Crystal & Symmetry & Case & Functional & Remark & Result \\
\hline
InGaBi2 & I-42d & - & RPBE & relaxed again to a volume 11% larger than its try's & adsorption energy of H by RPBE 0.68 eV; adsorption energy of OH by RPBE 0.37 eV; adsorption energy of H less that of OH by RPBE 0.31 eV \\
CoGa2 intermetallic & #70 & (011) surface, slab: large & RPBE & - & adsorption energy of H by RPBE -0.22 eV; adsorption energy of S by RPBE -0.94 eV; adsorption energy of H less that of S by RPBE 0.72 eV \\
Fe2Co2Ge (iron cobalt germanide) & #166 & (01-15) surface & RPBE & - & adsorption energy of H by RPBE -0.509 eV; adsorption energy of CO by RPBE -1.30 eV; adsorption energy of H less that of CO by RPBE 0.79 eV \\
CaHg3Te4 (calcium mercury telluride) & #215 & (100) surface & RPBE & relaxed again to a volume 10% larger than its try's & adsorption energy of H by RPBE 1.12 eV \\
Pd3Pb2S2 & R-3m & (0001) surface & RPBE & - & adsorption energy of H by RPBE 0.31 eV \\
CaLa2Sb2 (calcium lanthanum antimonide) & #139 & (110) surface & RPBE & - & adsorption energy of H by RPBE -0.54 eV; adsorption energy of OH by RPBE -2.05 eV; adsorption energy of H less that of OH by RPBE 1.51 eV \\
CdIn2SiAs4 & #121 & (102) surface & RPBE & relaxed again to a volume 8% larger than its try's & adsorption energy of H by RPBE 0.00 eV \\
CaCu2Sn2 intermetallic & #12 & (40-1) surface & RPBE & - & adsorption energy of H by RPBE 0.386 eV; adsorption energy of CO by RPBE -0.53 eV; adsorption energy of H less that of CO by RPBE 0.92 eV \\